Relaxed structures from a DFT study of HCHO adsorbed on Ir(111) precovered with 2.5 Me-amd per nm²

They can include metastable forms and reference structures, such as a clean host or a free molecule. Learned potentials proposed many of the starting structures, and made any amorphous part.

A slab (C17H38Ir150N8O), relaxed in rev-vdW-DF2 with the first 100 atoms held:
214
Lattice="13.643 0 0 -6.8215 11.8152 0 0 0 30" pbc="T T F"
Ir 1.364 0.788 6
Ir 4.093 0.788 6
Ir 6.821 0.788 6
Ir 9.55 0.788 6
Ir 12.279 0.788 6
Ir 0 3.151 6
Ir 2.729 3.151 6
Ir 5.457 3.151 6
Ir 8.186 3.151 6
Ir 10.914 3.151 6
Ir -1.364 5.514 6
Ir 1.364 5.514 6
Ir 4.093 5.514 6
Ir 6.822 5.514 6
Ir 9.55 5.514 6
Ir -2.729 7.877 6
Ir 0 7.877 6
Ir 2.729 7.877 6
Ir 5.457 7.877 6
Ir 8.186 7.877 6
Ir -4.093 10.24 6
Ir -1.364 10.24 6
Ir 1.364 10.24 6
Ir 4.093 10.24 6
Ir 6.822 10.24 6
Ir 0 0 8.228
Ir 2.729 0 8.228
Ir 5.457 0 8.228
Ir 8.186 0 8.228
Ir 10.914 0 8.228
Ir -1.364 2.363 8.228
Ir 1.364 2.363 8.228
Ir 4.093 2.363 8.228
Ir 6.822 2.363 8.228
Ir 9.55 2.363 8.228
Ir -2.729 4.726 8.228
Ir 0 4.726 8.228
Ir 2.729 4.726 8.228
Ir 5.457 4.726 8.228
Ir 8.186 4.726 8.228
Ir -4.093 7.089 8.228
Ir -1.364 7.089 8.228
Ir 1.364 7.089 8.228
Ir 4.093 7.089 8.228
Ir 6.821 7.089 8.228
Ir -5.457 9.452 8.228
Ir -2.729 9.452 8.228
Ir 0 9.452 8.228
Ir 2.729 9.452 8.228
Ir 5.457 9.452 8.228
Ir 0 1.575 10.456
Ir 2.729 1.575 10.456
Ir 5.457 1.575 10.456
Ir 8.186 1.575 10.456
Ir 10.914 1.575 10.456
Ir -1.364 3.938 10.456
Ir 1.364 3.938 10.456
Ir 4.093 3.938 10.456
Ir 6.822 3.938 10.456
Ir 9.55 3.938 10.456
Ir -2.729 6.301 10.456
Ir 0 6.301 10.456
Ir 2.729 6.301 10.456
Ir 5.457 6.301 10.456
Ir 8.186 6.301 10.456
Ir -4.093 8.665 10.456
Ir -1.364 8.665 10.456
Ir 1.364 8.665 10.456
Ir 4.093 8.665 10.456
Ir 6.821 8.665 10.456
Ir -5.457 11.027 10.456
Ir -2.729 11.027 10.456
Ir 0 11.027 10.456
Ir 2.729 11.027 10.456
Ir 5.457 11.027 10.456
Ir 1.364 0.788 12.684
Ir 4.093 0.788 12.684
Ir 6.821 0.788 12.684
Ir 9.55 0.788 12.684
Ir 12.279 0.788 12.684
Ir 0 3.151 12.684
Ir 2.729 3.151 12.684
Ir 5.457 3.151 12.684
Ir 8.186 3.151 12.684
Ir 10.914 3.151 12.684
Ir -1.364 5.514 12.684
Ir 1.364 5.514 12.684
Ir 4.093 5.514 12.684
Ir 6.822 5.514 12.684
Ir 9.55 5.514 12.684
Ir -2.729 7.877 12.684
Ir 0 7.877 12.684
Ir 2.729 7.877 12.684
Ir 5.457 7.877 12.684
Ir 8.186 7.877 12.684
Ir -4.093 10.24 12.684
Ir -1.364 10.24 12.684
Ir 1.364 10.24 12.684
Ir 4.093 10.24 12.684
Ir 6.822 10.24 12.684
Ir 2.733 0 14.905
Ir -1.363 2.382 14.917
Ir 1.365 2.367 14.883
Ir 4.099 2.378 14.91
Ir 6.819 2.377 14.911
Ir 9.554 2.357 14.88
Ir -2.726 4.729 14.908
Ir -0.016 4.726 14.926
Ir 2.744 4.718 14.909
Ir 5.457 4.724 14.905
Ir 8.172 4.717 14.913
Ir -4.074 7.078 14.915
Ir -1.365 7.064 14.935
Ir 1.364 7.082 14.895
Ir 4.093 7.109 14.913
Ir 6.827 7.09 14.872
Ir 0.02 9.434 14.909
Ir 5.441 9.446 14.912
Ir -5.458 9.473 14.905
Ir -2.729 9.469 14.907
Ir -6.808 11.811 14.91
Ir -1.379 11.806 14.91
Ir 1.379 11.801 14.913
Ir 4.08 11.805 14.91
Ir 2.717 9.438 14.952
Ir 9.528 3.907 17.044
Ir 2.754 6.275 17.043
Ir 5.476 6.33 17.047
Ir -4.115 8.639 17.048
Ir -1.396 8.685 17.041
Ir 5.477 11.061 17.046
Ir 5.462 1.543 17.06
Ir 0.012 1.58 17.059
Ir 2.716 1.604 17.053
Ir 8.182 1.579 17.058
Ir 10.91 1.584 17.067
Ir 1.365 3.938 17.057
Ir 8.167 6.314 17.062
Ir 6.827 8.648 17.058
Ir 1.318 8.655 17.142
Ir -0.006 11.038 17.053
Ir -1.373 3.943 17.201
Ir 4.09 3.931 17.196
Ir 6.811 3.931 17.198
Ir -2.74 6.294 17.187
Ir 0.037 6.337 17.183
Ir 4.111 8.683 17.185
Ir -5.46 11.027 17.193
Ir -2.739 11.022 17.194
Ir 2.744 11.049 17.196
O 1.097 8.223 19.109
N 6.624 3.975 19.249
N -2.718 6.118 19.24
C 0.431 7 19.165
N 4.002 8.82 19.23
N 2.859 10.864 19.242
N -5.271 11.002 19.246
N -2.93 11.047 19.245
N 4.284 3.889 19.251
N -1.544 4.092 19.254
H 2.272 3.352 19.419
H 8.693 3.738 19.42
H 5.306 7.201 19.441
H -3.251 8.131 19.425
H 6.351 10.495 19.426
H 9.095 1.042 19.453
H -0.201 2.509 19.462
H -0.899 10.595 19.458
H 1.053 6.222 19.656
H -0.542 7.105 19.679
C 5.452 4.02 19.892
C -2.235 5.049 19.885
C 3.316 9.774 19.871
C -4.102 11.132 19.885
C 7.846 4.061 20.044
C -3.291 7.21 20.027
C 4.507 7.697 20.013
C 7.151 10.927 20.047
C -1.7 11.085 20.034
C 9.11 0.122 20.054
C -0.985 3.006 20.054
C 3.07 3.762 20.056
H 5.445 0.311 20.229
H 3.711 6.949 20.194
H 11.896 2.237 20.29
H 9.287 7.03 20.268
H -0.012 0.111 20.375
H 2.718 4.742 20.433
H 8.049 5.102 20.361
H 1.246 11.718 20.351
H 3.211 3.074 20.907
H 7.808 3.409 20.934
H 7.281 10.277 20.929
H 9.714 0.314 20.959
H -0.53 3.373 20.989
H -2.726 7.389 20.957
H 4.932 8.024 20.977
H -1.803 10.543 20.988
C 3.029 9.603 21.346
C 5.451 4.242 21.39
C -2.495 4.9 21.37
C -4.107 11.412 21.374
H 3.564 0.233 21.648
H 10.992 3.845 21.628
H 2.863 8.545 21.576
H 2.12 10.145 21.628
H 1.796 0.117 21.668
H 4.511 4.692 21.723
H 6.266 4.917 21.679
H 10.253 5.454 21.671
H 5.59 3.297 21.942
H -1.648 5.271 21.971
H 3.857 9.969 21.976
H -4.039 10.486 21.969

A slab (C17H38Ir150N8O), relaxed in rev-vdW-DF2 with the first 100 atoms held:
214
Lattice="13.643 0 0 -6.8215 11.8152 0 0 0 30" pbc="T T F"
Ir 1.364 0.788 6
Ir 4.093 0.788 6
Ir 6.821 0.788 6
Ir 9.55 0.788 6
Ir 12.279 0.788 6
Ir 0 3.151 6
Ir 2.729 3.151 6
Ir 5.457 3.151 6
Ir 8.186 3.151 6
Ir 10.914 3.151 6
Ir -1.364 5.514 6
Ir 1.364 5.514 6
Ir 4.093 5.514 6
Ir 6.822 5.514 6
Ir 9.55 5.514 6
Ir -2.729 7.877 6
Ir 0 7.877 6
Ir 2.729 7.877 6
Ir 5.457 7.877 6
Ir 8.186 7.877 6
Ir -4.093 10.24 6
Ir -1.364 10.24 6
Ir 1.364 10.24 6
Ir 4.093 10.24 6
Ir 6.822 10.24 6
Ir 0 0 8.228
Ir 2.729 0 8.228
Ir 5.457 0 8.228
Ir 8.186 0 8.228
Ir 10.914 0 8.228
Ir -1.364 2.363 8.228
Ir 1.364 2.363 8.228
Ir 4.093 2.363 8.228
Ir 6.822 2.363 8.228
Ir 9.55 2.363 8.228
Ir -2.729 4.726 8.228
Ir 0 4.726 8.228
Ir 2.729 4.726 8.228
Ir 5.457 4.726 8.228
Ir 8.186 4.726 8.228
Ir -4.093 7.089 8.228
Ir -1.364 7.089 8.228
Ir 1.364 7.089 8.228
Ir 4.093 7.089 8.228
Ir 6.821 7.089 8.228
Ir -5.457 9.452 8.228
Ir -2.729 9.452 8.228
Ir 0 9.452 8.228
Ir 2.729 9.452 8.228
Ir 5.457 9.452 8.228
Ir 0 1.575 10.456
Ir 2.729 1.575 10.456
Ir 5.457 1.575 10.456
Ir 8.186 1.575 10.456
Ir 10.914 1.575 10.456
Ir -1.364 3.938 10.456
Ir 1.364 3.938 10.456
Ir 4.093 3.938 10.456
Ir 6.822 3.938 10.456
Ir 9.55 3.938 10.456
Ir -2.729 6.301 10.456
Ir 0 6.301 10.456
Ir 2.729 6.301 10.456
Ir 5.457 6.301 10.456
Ir 8.186 6.301 10.456
Ir -4.093 8.665 10.456
Ir -1.364 8.665 10.456
Ir 1.364 8.665 10.456
Ir 4.093 8.665 10.456
Ir 6.821 8.665 10.456
Ir -5.457 11.027 10.456
Ir -2.729 11.027 10.456
Ir 0 11.027 10.456
Ir 2.729 11.027 10.456
Ir 5.457 11.027 10.456
Ir 1.364 0.788 12.684
Ir 4.093 0.788 12.684
Ir 6.821 0.788 12.684
Ir 9.55 0.788 12.684
Ir 12.279 0.788 12.684
Ir 0 3.151 12.684
Ir 2.729 3.151 12.684
Ir 5.457 3.151 12.684
Ir 8.186 3.151 12.684
Ir 10.914 3.151 12.684
Ir -1.364 5.514 12.684
Ir 1.364 5.514 12.684
Ir 4.093 5.514 12.684
Ir 6.822 5.514 12.684
Ir 9.55 5.514 12.684
Ir -2.729 7.877 12.684
Ir 0 7.877 12.684
Ir 2.729 7.877 12.684
Ir 5.457 7.877 12.684
Ir 8.186 7.877 12.684
Ir -4.093 10.24 12.684
Ir -1.364 10.24 12.684
Ir 1.364 10.24 12.684
Ir 4.093 10.24 12.684
Ir 6.822 10.24 12.684
Ir 5.46 0 14.908
Ir 4.111 2.348 14.916
Ir 12.254 2.349 14.917
Ir 1.367 2.378 14.915
Ir 9.546 2.369 14.866
Ir -2.732 4.744 14.92
Ir 0.013 4.716 14.909
Ir 2.727 4.719 14.905
Ir 5.466 4.719 14.878
Ir 8.196 4.74 14.921
Ir -1.38 7.079 14.916
Ir 1.376 7.074 14.907
Ir 4.083 7.072 14.908
Ir 6.839 7.083 14.915
Ir 9.549 7.084 14.907
Ir -2.725 9.449 14.878
Ir 2.73 9.449 14.874
Ir -5.461 9.469 14.914
Ir -0.003 9.464 14.912
Ir 5.461 9.464 14.91
Ir -6.822 11.813 14.907
Ir -4.111 11.808 14.914
Ir 1.35 11.809 14.924
Ir 4.107 11.813 14.925
Ir 6.833 2.336 14.951
Ir 4.118 3.934 17.049
Ir -0.014 6.324 17.047
Ir 2.724 10.969 17.041
Ir 0 1.601 17.05
Ir 2.729 1.573 17.068
Ir 8.237 1.591 17.098
Ir 10.913 1.596 17.115
Ir -1.352 3.935 17.054
Ir 9.557 3.94 17.125
Ir 6.797 3.953 17.057
Ir 5.454 6.285 17.058
Ir 6.806 8.638 17.056
Ir -4.082 8.693 17.05
Ir -1.375 8.674 17.069
Ir 1.368 8.657 17.053
Ir 4.091 8.659 17.056
Ir -2.748 11.009 17.051
Ir 5.462 1.572 17.192
Ir 1.364 3.948 17.195
Ir -2.728 6.311 17.194
Ir 2.719 6.3 17.204
Ir 8.18 6.307 17.194
Ir -5.465 11.021 17.199
Ir -0.004 11.02 17.202
Ir 5.464 11.004 17.192
O 9.54 1.774 18.864
C 9.536 3.181 19.077
N 5.576 1.425 19.248
N -2.914 6.342 19.244
N 8.387 6.374 19.246
N 5.647 11.049 19.244
N 1.451 4.101 19.254
N 2.637 6.123 19.261
N -5.654 11.017 19.253
N -0.105 11.192 19.252
H 0.079 2.531 19.418
H 4.879 3.392 19.397
H -0.896 5.843 19.448
H 3.404 8.06 19.424
H 1.151 9.529 19.409
H -3.621 10.561 19.433
H 3.587 10.737 19.4
H 6.353 5.969 19.468
H 8.613 3.478 19.609
H 10.446 3.481 19.63
C 6.095 0.373 19.893
C 2.112 5.07 19.899
C 9.56 6.491 19.879
C 6.816 11.122 19.89
C 5.022 2.516 20.049
C 0.819 3.049 20.048
C -1.69 6.322 20.041
C 7.163 6.448 20.039
C 4.418 11.081 20.036
C 3.233 7.186 20.069
C 0.502 10.135 20.057
C -4.432 10.969 20.054
H 6.856 7.497 20.218
H -1.342 7.344 20.284
H 2.704 0.164 20.382
H 10.983 0.29 20.362
H 1.555 2.291 20.38
H 4.031 2.255 20.468
H 4.215 6.89 20.484
H -0.261 9.452 20.48
H 5.699 2.812 20.87
H 0.289 3.455 20.927
H 2.569 7.494 20.896
H -4.543 10.317 20.938
H 4.476 10.41 20.911
H 1.119 10.545 20.875
H -1.816 5.744 20.973
H 7.261 5.92 21.003
C 5.969 0.298 21.4
C 2.282 4.97 21.401
C 9.567 6.845 21.353
C 6.806 11.349 21.387
H -3.167 7.397 21.613
H 8.708 7.479 21.599
H 0.899 0.037 21.718
H 12.775 0.159 21.676
H 2.298 3.925 21.727
H 3.221 5.435 21.72
H -0.952 11.075 21.733
H 5.092 0.849 21.755
H 6.858 0.724 21.895
H 1.461 5.476 21.936
H 6.724 10.398 21.942
H 9.518 5.949 21.994

A slab (C17H38Ir150N8O), relaxed in rev-vdW-DF2 with the first 100 atoms held:
214
Lattice="13.643 0 0 -6.8215 11.8152 0 0 0 30" pbc="T T F"
Ir 1.364 0.788 6
Ir 4.093 0.788 6
Ir 6.821 0.788 6
Ir 9.55 0.788 6
Ir 12.279 0.788 6
Ir 0 3.151 6
Ir 2.729 3.151 6
Ir 5.457 3.151 6
Ir 8.186 3.151 6
Ir 10.914 3.151 6
Ir -1.364 5.514 6
Ir 1.364 5.514 6
Ir 4.093 5.514 6
Ir 6.822 5.514 6
Ir 9.55 5.514 6
Ir -2.729 7.877 6
Ir 0 7.877 6
Ir 2.729 7.877 6
Ir 5.457 7.877 6
Ir 8.186 7.877 6
Ir -4.093 10.24 6
Ir -1.364 10.24 6
Ir 1.364 10.24 6
Ir 4.093 10.24 6
Ir 6.822 10.24 6
Ir 0 0 8.228
Ir 2.729 0 8.228
Ir 5.457 0 8.228
Ir 8.186 0 8.228
Ir 10.914 0 8.228
Ir -1.364 2.363 8.228
Ir 1.364 2.363 8.228
Ir 4.093 2.363 8.228
Ir 6.822 2.363 8.228
Ir 9.55 2.363 8.228
Ir -2.729 4.726 8.228
Ir 0 4.726 8.228
Ir 2.729 4.726 8.228
Ir 5.457 4.726 8.228
Ir 8.186 4.726 8.228
Ir -4.093 7.089 8.228
Ir -1.364 7.089 8.228
Ir 1.364 7.089 8.228
Ir 4.093 7.089 8.228
Ir 6.821 7.089 8.228
Ir -5.457 9.452 8.228
Ir -2.729 9.452 8.228
Ir 0 9.452 8.228
Ir 2.729 9.452 8.228
Ir 5.457 9.452 8.228
Ir 0 1.575 10.456
Ir 2.729 1.575 10.456
Ir 5.457 1.575 10.456
Ir 8.186 1.575 10.456
Ir 10.914 1.575 10.456
Ir -1.364 3.938 10.456
Ir 1.364 3.938 10.456
Ir 4.093 3.938 10.456
Ir 6.822 3.938 10.456
Ir 9.55 3.938 10.456
Ir -2.729 6.301 10.456
Ir 0 6.301 10.456
Ir 2.729 6.301 10.456
Ir 5.457 6.301 10.456
Ir 8.186 6.301 10.456
Ir -4.093 8.665 10.456
Ir -1.364 8.665 10.456
Ir 1.364 8.665 10.456
Ir 4.093 8.665 10.456
Ir 6.821 8.665 10.456
Ir -5.457 11.027 10.456
Ir -2.729 11.027 10.456
Ir 0 11.027 10.456
Ir 2.729 11.027 10.456
Ir 5.457 11.027 10.456
Ir 1.364 0.788 12.684
Ir 4.093 0.788 12.684
Ir 6.821 0.788 12.684
Ir 9.55 0.788 12.684
Ir 12.279 0.788 12.684
Ir 0 3.151 12.684
Ir 2.729 3.151 12.684
Ir 5.457 3.151 12.684
Ir 8.186 3.151 12.684
Ir 10.914 3.151 12.684
Ir -1.364 5.514 12.684
Ir 1.364 5.514 12.684
Ir 4.093 5.514 12.684
Ir 6.822 5.514 12.684
Ir 9.55 5.514 12.684
Ir -2.729 7.877 12.684
Ir 0 7.877 12.684
Ir 2.729 7.877 12.684
Ir 5.457 7.877 12.684
Ir 8.186 7.877 12.684
Ir -4.093 10.24 12.684
Ir -1.364 10.24 12.684
Ir 1.364 10.24 12.684
Ir 4.093 10.24 12.684
Ir 6.822 10.24 12.684
Ir 2.731 0.001 14.905
Ir 6.835 2.349 14.914
Ir 9.54 2.347 14.909
Ir -1.368 2.382 14.916
Ir 1.364 2.368 14.882
Ir 4.1 2.38 14.912
Ir -2.722 4.726 14.906
Ir -0.016 4.726 14.924
Ir 2.743 4.715 14.906
Ir 5.456 4.724 14.902
Ir 8.188 4.725 14.879
Ir -4.077 7.081 14.915
Ir -1.367 7.065 14.931
Ir 1.364 7.083 14.89
Ir 4.109 7.081 14.912
Ir 6.811 7.079 14.911
Ir 0.022 9.433 14.908
Ir -5.457 9.468 14.907
Ir -2.731 9.468 14.907
Ir 5.455 9.453 14.881
Ir -6.807 11.812 14.91
Ir -1.382 11.805 14.912
Ir 1.364 11.813 14.908
Ir 4.077 11.807 14.914
Ir 2.708 9.456 14.952
Ir 2.719 1.606 17.05
Ir 6.846 3.934 17.049
Ir 9.519 3.93 17.049
Ir 2.738 6.306 17.035
Ir -4.117 8.638 17.048
Ir -1.395 8.685 17.041
Ir -0.032 11.03 17.044
Ir 0.011 1.581 17.057
Ir 5.456 1.574 17.064
Ir 10.944 1.587 17.06
Ir 1.363 3.938 17.058
Ir 8.182 6.285 17.062
Ir 4.111 8.667 17.057
Ir 6.814 8.671 17.06
Ir 5.46 11.027 17.055
Ir 8.186 1.575 17.197
Ir -1.362 3.947 17.195
Ir 4.084 3.949 17.194
Ir -2.74 6.3 17.187
Ir 0.042 6.343 17.178
Ir 5.455 6.304 17.206
Ir 1.34 8.674 17.156
Ir -5.462 11.028 17.205
Ir -2.744 11.027 17.19
Ir 2.746 11.053 17.195
O 0.964 8.281 19.114
N -1.549 4.08 19.244
N 4.178 4.098 19.249
N -2.72 6.106 19.236
C 0.477 6.977 19.16
N -2.91 10.991 19.245
N 2.632 11.194 19.244
N 8.289 1.412 19.251
N 5.37 6.116 19.258
N -5.253 11.039 19.261
H 2.808 2.525 19.406
H 7.653 3.395 19.437
H 6.147 8.048 19.427
H -3.314 8.098 19.447
H 3.979 9.606 19.404
H -0.886 10.466 19.411
H 6.327 10.758 19.432
H -0.156 2.547 19.48
H 1.238 6.276 19.566
H -0.46 6.926 19.746
C 8.792 0.346 19.888
C -2.268 5.017 19.871
C 4.841 5.064 19.895
C -4.075 11.094 19.895
C -0.995 2.988 20.039
C 3.528 3.058 20.046
C -3.337 7.165 20.031
C 3.272 10.15 20.048
C -1.678 10.917 20.03
C 7.703 2.484 20.053
C 5.976 7.17 20.068
C 7.174 11.041 20.073
H 11.904 2.182 20.198
H 9.243 6.946 20.25
H 5.492 0.108 20.334
H 6.669 2.243 20.366
H 4.255 2.308 20.414
H 2.536 9.414 20.412
H 0.13 0.229 20.482
H 6.963 6.865 20.467
H 8.311 2.711 20.946
H 2.972 3.48 20.901
H 5.323 7.474 20.904
H -1.795 10.283 20.925
H 7.234 10.316 20.904
H 3.841 10.58 20.89
H -0.612 3.338 21.012
H -2.794 7.338 20.976
C -2.61 4.828 21.334
C 8.598 0.218 21.384
C 5.007 4.965 21.397
C -4.065 11.293 21.397
H 10.929 3.763 21.57
H 10.084 5.319 21.575
H 1.899 0.08 21.716
H 7.687 0.732 21.709
H 4.998 3.922 21.728
H 5.958 5.409 21.714
H 1.689 10.979 21.669
H -3.154 11.809 21.719
H 9.446 0.649 21.944
H 4.198 5.495 21.927
H -4.115 10.331 21.935
H -1.834 5.246 21.998

A slab (C17H38Ir150N8O), relaxed in rev-vdW-DF2 with the first 100 atoms held:
214
Lattice="13.643 0 0 -6.8215 11.8152 0 0 0 30" pbc="T T F"
Ir 1.364 0.788 6
Ir 4.093 0.788 6
Ir 6.821 0.788 6
Ir 9.55 0.788 6
Ir 12.279 0.788 6
Ir 0 3.151 6
Ir 2.729 3.151 6
Ir 5.457 3.151 6
Ir 8.186 3.151 6
Ir 10.914 3.151 6
Ir -1.364 5.514 6
Ir 1.364 5.514 6
Ir 4.093 5.514 6
Ir 6.822 5.514 6
Ir 9.55 5.514 6
Ir -2.729 7.877 6
Ir 0 7.877 6
Ir 2.729 7.877 6
Ir 5.457 7.877 6
Ir 8.186 7.877 6
Ir -4.093 10.24 6
Ir -1.364 10.24 6
Ir 1.364 10.24 6
Ir 4.093 10.24 6
Ir 6.822 10.24 6
Ir 0 0 8.228
Ir 2.729 0 8.228
Ir 5.457 0 8.228
Ir 8.186 0 8.228
Ir 10.914 0 8.228
Ir -1.364 2.363 8.228
Ir 1.364 2.363 8.228
Ir 4.093 2.363 8.228
Ir 6.822 2.363 8.228
Ir 9.55 2.363 8.228
Ir -2.729 4.726 8.228
Ir 0 4.726 8.228
Ir 2.729 4.726 8.228
Ir 5.457 4.726 8.228
Ir 8.186 4.726 8.228
Ir -4.093 7.089 8.228
Ir -1.364 7.089 8.228
Ir 1.364 7.089 8.228
Ir 4.093 7.089 8.228
Ir 6.821 7.089 8.228
Ir -5.457 9.452 8.228
Ir -2.729 9.452 8.228
Ir 0 9.452 8.228
Ir 2.729 9.452 8.228
Ir 5.457 9.452 8.228
Ir 0 1.575 10.456
Ir 2.729 1.575 10.456
Ir 5.457 1.575 10.456
Ir 8.186 1.575 10.456
Ir 10.914 1.575 10.456
Ir -1.364 3.938 10.456
Ir 1.364 3.938 10.456
Ir 4.093 3.938 10.456
Ir 6.822 3.938 10.456
Ir 9.55 3.938 10.456
Ir -2.729 6.301 10.456
Ir 0 6.301 10.456
Ir 2.729 6.301 10.456
Ir 5.457 6.301 10.456
Ir 8.186 6.301 10.456
Ir -4.093 8.665 10.456
Ir -1.364 8.665 10.456
Ir 1.364 8.665 10.456
Ir 4.093 8.665 10.456
Ir 6.821 8.665 10.456
Ir -5.457 11.027 10.456
Ir -2.729 11.027 10.456
Ir 0 11.027 10.456
Ir 2.729 11.027 10.456
Ir 5.457 11.027 10.456
Ir 1.364 0.788 12.684
Ir 4.093 0.788 12.684
Ir 6.821 0.788 12.684
Ir 9.55 0.788 12.684
Ir 12.279 0.788 12.684
Ir 0 3.151 12.684
Ir 2.729 3.151 12.684
Ir 5.457 3.151 12.684
Ir 8.186 3.151 12.684
Ir 10.914 3.151 12.684
Ir -1.364 5.514 12.684
Ir 1.364 5.514 12.684
Ir 4.093 5.514 12.684
Ir 6.822 5.514 12.684
Ir 9.55 5.514 12.684
Ir -2.729 7.877 12.684
Ir 0 7.877 12.684
Ir 2.729 7.877 12.684
Ir 5.457 7.877 12.684
Ir 8.186 7.877 12.684
Ir -4.093 10.24 12.684
Ir -1.364 10.24 12.684
Ir 1.364 10.24 12.684
Ir 4.093 10.24 12.684
Ir 6.822 10.24 12.684
Ir 5.455 -0.001 14.908
Ir 10.916 0.005 14.905
Ir 1.369 2.357 14.894
Ir 4.087 2.355 14.895
Ir 6.822 2.378 14.914
Ir 9.564 2.354 14.913
Ir 12.272 2.35 14.912
Ir -2.719 4.721 14.883
Ir 2.733 4.745 14.906
Ir 8.178 4.723 14.912
Ir -1.343 7.08 14.911
Ir 1.364 7.092 14.905
Ir 4.083 7.085 14.91
Ir 6.834 7.075 14.909
Ir 9.54 7.076 14.904
Ir -5.456 9.449 14.883
Ir -2.724 9.462 14.912
Ir -0.004 9.472 14.909
Ir 2.731 9.452 14.876
Ir 5.457 9.47 14.911
Ir -4.077 11.796 14.909
Ir 1.348 11.812 14.909
Ir 6.809 11.805 14.914
Ir 0.03 4.726 14.957
Ir 5.45 4.698 14.965
Ir 5.473 1.592 17.045
Ir 1.368 8.708 17.05
Ir 2.709 11.015 17.046
Ir 2.72 1.546 17.121
Ir 0.014 1.584 17.054
Ir 8.188 1.581 17.059
Ir -1.371 3.936 17.067
Ir 1.38 3.935 17.116
Ir 9.58 3.936 17.054
Ir 4.066 3.955 17.115
Ir -2.73 6.293 17.052
Ir 5.446 6.35 17.052
Ir -1.376 8.634 17.055
Ir -4.097 8.662 17.055
Ir 4.086 8.689 17.064
Ir 6.825 8.667 17.061
Ir -5.462 11.016 17.054
Ir 10.917 1.582 17.195
Ir 6.819 3.954 17.194
Ir -0.008 6.311 17.188
Ir 8.178 6.305 17.202
Ir 2.721 6.354 17.172
Ir -2.728 11.011 17.194
Ir -0.014 11.028 17.195
Ir 5.458 11.041 17.203
O 2.74 3.653 18.873
C 2.714 2.252 19.084
N 0.195 6.357 19.236
N 2.536 6.401 19.22
N 11.003 1.432 19.25
N 6.9 4.114 19.251
N 8.103 6.123 19.259
N -2.534 10.972 19.254
N -0.191 11.05 19.252
N 5.328 11.204 19.255
H 6.126 2.182 19.417
H 10.364 3.416 19.414
H -1.838 5.928 19.444
H 4.57 5.959 19.398
H -4.163 7.685 19.425
H 6.614 9.57 19.428
H -4.571 10.524 19.396
H 1.878 10.794 19.41
H 3.617 1.93 19.633
H 1.789 1.974 19.619
C 11.497 0.369 19.894
C 7.43 5.16 19.897
C 1.369 6.485 19.865
C -1.364 11.071 19.897
C 10.428 2.516 20.045
C 6.242 3.079 20.045
C -1.026 6.373 20.038
C 3.758 6.371 20.018
C 1.033 11.094 20.048
C 8.76 7.152 20.064
C 5.916 10.137 20.061
C -3.744 10.809 20.062
H -1.335 7.408 20.288
H 4.069 7.387 20.329
H 8.065 0.301 20.418
H 9.399 2.28 20.378
H 5.232 3.39 20.374
H 8.041 7.9 20.449
H 5.15 9.423 20.42
H -4.037 11.745 20.57
H -3.625 10.013 20.818
H 6.841 2.798 20.93
H 11.054 2.761 20.92
H 3.648 5.725 20.905
H 9.316 6.715 20.912
H 0.995 10.397 20.904
H 6.478 10.535 20.924
H -0.919 5.784 20.964
C 11.302 0.256 21.391
C 7.241 5.265 21.396
C 1.376 6.764 21.353
C -1.363 11.213 21.405
H 0.495 7.349 21.642
H 2.266 7.336 21.637
H 6.289 0.029 21.737
H 10.408 0.798 21.715
H 6.28 4.833 21.698
H 7.256 6.31 21.723
H 4.364 11.023 21.69
H -2.294 11.665 21.761
H 12.164 0.667 21.944
H 8.035 4.73 21.944
H 1.371 5.832 21.942
H -1.255 10.232 21.9
